First-principles data

Nb7ReRh8 (space group C2/m) (far pair) was studied in DFT (r2SCAN), where its shortest Re···Re pair distance d$_{min}$ equals 4.799 Å.
Within DFT (r2SCAN), Zr13Re2Te12 (space group Cm) (far pair) is found to have a shortest Re···Re pair distance d$_{min}$ of 5.731 Å.